Simulation summary

crystal	space group	case	functional	remark	result
In4Te2SeS	P3m1, No. 156	-	PBEsol+D3	doubtful: the gap is so narrow that the bands may be crossed or inverted	theoretical band gap 0.1 eV
Ga4Al4P3As5	Pm	-1.6% uniaxial strain along [010]	r2SCAN meta-GGA	-	theoretical band gap 1.4 eV
alpha-GaPO4	P3121	-1.2% biaxial strain in the (0001) plane	DFT (PBE)	-	mean electron effective mass 0.51 m_e
P2V2O7	P21/c, No. 14	-	PBE+U	-	formation energy -2.6 eV/atom
In3Al2GaSb3As3	Cm, No. 8	-	PET-MAD-S 1.6 (machine-learned potential)	-	volume 29 Å³/atom
Sr2ZrSnO6	I4/m, No. 87	biaxial ε_∥ = +2%, (110) plane	PW91	-	theoretical smallest direct gap 3.951 eV
BaSrHfSnO6	F-43m, No. 216	-	DFT (PBE)	-	volume 14 Å³/atom
RuCu4	R-3m, No. 166	-	r2SCAN meta-GGA	-	density 9.758 g/cm³; mean distance to the nearest neighbour 2.535 Å; lattice constant a 2.583 Å; lattice constant c 31.39 Å; mean distance from the Ru site to its 12 nearest neighbours 2.611 Å
ScInAlN3	Cm, No. 8	biaxial ε_∥ = -3.6%, (001) plane	DFT (PBEsol)	-	longest distance from N to its first shell of neighbours 2.165 Å; strain normal to the (001) plane 3.745 %
Ag6ScAl5O12	P-31m	-	DFT (PBEsol)	-	density 6.210 g/cm³; mean distance to the nearest neighbour 1.969 Å; lattice constant a 5.080 Å; lattice constant c 12.20 Å; mean distance from the Sc site to its 6 nearest neighbours 2.080 Å
ferroelectric cesium dihydrogen phosphate	-	biaxial ε_∥ = -2.4%, (001) plane	HSE06 hybrid DFT	-	theoretical smallest direct gap 7.343 eV
BaSr2MgSi2O8	P-3m1, No. 164	-	DFT (PBE)	-	lowest optical phonon at the zone centre (negative if imaginary) 48.61 cm⁻¹